At the PBE level, ordered Hf₀.₂₅Zr₀.₇₅O₂ (P1) shows a HfO₂–ZrO₂ mixing energy (P21/c endmembers as reference) of 0.616 meV/atom.